First-principles data

crystal  system  theory  remark  result
amorphous phase of In-Ga-Zn-O with 10:1:1 cation stoichiometry  O atom (bonded to 3 In; 2.63 Å from the defect) at interstitial H (charge -1; as H on metal; nearest metals In at 1.8 Å, In at 2.1 Å, In at 2.8 Å, In at 2.8 Å and In at 2.8 Å)  HSE06 on r2SCAN geometries  such values missed their lab check; a learned potential made the glass; usually not the lowest form at this charge; the sign means little, as η is near 1  NQCC C_Q for ¹⁷O -4.84 MHz
amorphous phase of In-Ga-Zn-O with 1:2:1 cation stoichiometry  O atom (bonded to 1 In, 2 Ga and 1 Zn; 2.92 Å from the defect) at an O vacancy (charge 0; the missing O was bonded to 3 Ga; nearest metals Ga at 1.5 Å, Ga at 1.7 Å, Ga at 2.6 Å, Ga at 3.4 Å and Zn at 3.4 Å)  r2SCAN meta-GGA  such values missed their lab check; a learned potential made the glass  NQCC C_Q for ¹⁷O -2.13 MHz; EFG asymmetry parameter η 0.14
a-InGaZnO₄ obtained at a quenching rate of 3 K ps⁻¹  O atom (bonded to 3 In and 1 Zn at 1.95 to 2.32 Å), no defects, quench #2  r2SCAN with semicore states  such values missed their lab check; a learned potential made the glass  NQCC C_Q for ¹⁷O 1.31 MHz
amorphous phase of In-Ga-Zn-O with 2:3:1 cation stoichiometry  O atom (bonded to 1 In, 1 Ga and 1 Zn; 3.46 Å from the defect) at interstitial H (charge -1; as a hydroxyl; nearest metals Zn at 2.5 Å, Ga at 2.6 Å, In at 2.8 Å, In at 2.9 Å and In at 3.0 Å)  r2SCAN meta-GGA  such values missed their lab check; a learned potential made the glass; metals trap two of the electrons, and in HSE06 such forms are almost never as stable as charge +1; includes a lasting rearrangement of the glass  NQCC C_Q for ¹⁷O 5.77 MHz; EFG asymmetry parameter η 0.19
amorphous phase of In-Ga-Zn-O with 2:2:1 cation stoichiometry  O atom (bonded to 2 Ga and 1 Zn; 3.71 Å from the defect) at interstitial H (charge +1; as a hydroxyl; nearest metals Zn at 2.4 Å, In at 2.4 Å, Zn at 2.6 Å, Ga at 2.7 Å and Zn at 2.9 Å)  HSE06 on r2SCAN geometries  such values missed their lab check; a learned potential made the glass  NQCC C_Q for ¹⁷O 5.93 MHz
non-crystalline In-Ga oxide of metal composition In:Ga = 3:1  O atom (bonded to 2 In and 1 Ga at 1.80 to 2.15 Å), no defects, quench #3  r2SCAN with semicore states  such values missed their lab check; a learned potential made the glass  NQCC C_Q for ¹⁷O 5.52 MHz
amorphous In-Ga-Zn oxide (In:Ga:Zn = 4:2:3)  O atom (bonded to 4 Zn; 2.75 Å from the defect) at an O vacancy holding one H (charge -1; as H on metal; the missing O was bonded to 1 In, 1 Ga and 2 Zn; nearest metals Zn at 1.6 Å, In at 2.0 Å, In at 2.2 Å, Zn at 2.3 Å and Ga at 3.0 Å)  LAK on r2SCAN geometries  such values missed their lab check; a learned potential made the glass; it may ionize in a larger cell; metals trap two of the electrons, and in HSE06 such forms are almost never as stable as charge +1  NQCC C_Q for ¹⁷O 0.40 MHz
non-crystalline Ga-Zn oxide of metal composition Ga:Zn = 2:1  O atom (bonded to 2 Ga and 1 Zn; 2.60 Å from the defect) at an O vacancy holding one H (charge -1; as H on metal; the missing O was bonded to 3 Ga; nearest metals Ga at 1.9 Å, Ga at 1.9 Å, Ga at 2.3 Å, Zn at 3.2 Å and Ga at 3.3 Å)  HSE06 on r2SCAN geometries  such values missed their lab check; a learned potential made the glass; metals trap two of the electrons, and in HSE06 such forms are almost never as stable as charge +1  NQCC C_Q for ¹⁷O 5.35 MHz
amorphous phase of In-Ga-Zn-O with 4:1:1 cation stoichiometry  O atom (of a hydroxyl; neighbours Zn at 1.92 Å (which has 5 O), In at 2.26 Å (5 O); H at 0.974 Å; 0.97 Å from the defect) at interstitial H (charge -1; as a hydroxyl; nearest metals Zn at 2.5 Å, In at 2.8 Å, In at 2.8 Å, Ga at 3.0 Å and Ga at 3.1 Å)  HSE06 on r2SCAN geometries  such values missed their lab check; a learned potential made the glass; it may ionize in a larger cell; metals trap two of the electrons, and in HSE06 such forms are almost never as stable as charge +1  NQCC C_Q for ¹⁷O -6.05 MHz; EFG asymmetry parameter η 0.53
amorphous form of Ga₂O₃  O atom (bonded to 2 Ga at 1.77 to 1.78 Å), no defects, quench #4  HSE06 on r2SCAN geometries  such values missed their lab check; a learned potential made the glass  NQCC C_Q for ¹⁷O -5.64 MHz
amorphous In-Zn oxide (In:Zn = 1:2)  O atom (bonded to 2 In and 1 Zn at 1.97 to 2.16 Å), defect-free, quenched sample 1  r2SCAN meta-GGA  such values missed their lab check; a learned potential made the glass  NQCC C_Q for ¹⁷O 2.62 MHz; EFG asymmetry parameter η 0.77
amorphous phase of In-Ga-Zn-O with 1:4:1 cation stoichiometry  O atom (bonded to 3 Ga; to 3 Ga and 1 Zn without the defect; 3.92 Å from the defect) at interstitial H (charge -1; as a hydroxyl; nearest metals Ga at 2.4 Å, Ga at 2.5 Å, In at 2.6 Å, Ga at 2.7 Å and In at 2.9 Å)  r2SCAN meta-GGA  such values missed their lab check; a learned potential made the glass; metals trap two of the electrons, and in HSE06 such forms are almost never as stable as charge +1; includes a lasting rearrangement of the glass  NQCC C_Q for ¹⁷O 4.15 MHz; EFG asymmetry parameter η 0.58
amorphous phase of In-Ga-Zn-O with 3:1:1 cation stoichiometry  O atom (bonded to 1 In and 2 Zn at 1.91 to 2.10 Å), no defects, quench #3  LAK on r2SCAN geometries  such values missed their lab check; a learned potential made the glass  NQCC C_Q for ¹⁷O 4.69 MHz
amorphous phase of In-Ga-Zn-O with 5:1:3 cation stoichiometry  O atom (bonded to 3 In at 2.11 to 2.21 Å), no defects, quench #1  r2SCAN with semicore states  such values missed their lab check; a learned potential made the glass  NQCC C_Q for ¹⁷O -3.51 MHz
amorphous phase of In-Ga-Zn-O with 3:1:2 cation stoichiometry  O atom (bonded to 2 In and 2 Zn; 3.24 Å from the defect) at an O vacancy (charge +2; the missing O was bonded to 3 In and 1 Ga; nearest metals Ga at 2.2 Å, In at 2.3 Å, In at 2.4 Å, In at 2.5 Å and Zn at 3.2 Å)  HSE06 on r2SCAN geometries  such values missed their lab check; a learned potential made the glass  NQCC C_Q for ¹⁷O 2.34 MHz
amorphous In-Zn oxide (In:Zn = 1:1)  O atom (bonded to 2 In and 2 Zn; 2.98 Å from the defect) at an O vacancy (charge 0; the missing O was bonded to 2 In and 1 Zn; nearest metals In at 1.7 Å, Zn at 1.7 Å, In at 1.8 Å, Zn at 3.4 Å and Zn at 3.5 Å)  r2SCAN meta-GGA  such values missed their lab check; a learned potential made the glass  NQCC C_Q for ¹⁷O 1.47 MHz; EFG asymmetry parameter η 0.52